First-principles data

r²SCAN run on rutile SnO2 (space group P42/mnm), Sb migration by the interstitial mechanism, path: the lowest for long-range travel along one line, charge +3 (remark: not checked against measurements) finished: lowest principal value of the elastic dipole difference, saddle point minus orientation-averaged ground state (positive = expansive) = -22.7 eV, middle eigenvalue of ΔP = P_saddle − ⟨P_ground state⟩, with ⟨ ⟩ the average over orientations (positive for lattice expansion) = 8.2 eV, largest eigenvalue of ΔP_ij = P_ij(saddle) − ⟨P_ij(ground state)⟩ averaged over orientations (positive for lattice expansion) = 11.9 eV
HSE06 run on cubic Sc₂O₃ (space group No. 206), H diffusing interstitially, path: the lowest for long-range travel, charge -1 (remark: a rival form or path lies close; not checked against measurements) finished: lowest principal value of the elastic dipole difference, saddle point minus orientation-averaged ground state (positive = expansive) = -2.3 eV, middle eigenvalue of ΔP = P_saddle − ⟨P_ground state⟩, with ⟨ ⟩ the average over orientations (positive for lattice expansion) = -0.7 eV, largest eigenvalue of ΔP_ij = P_ij(saddle) − ⟨P_ij(ground state)⟩ averaged over orientations (positive for lattice expansion) = 7.7 eV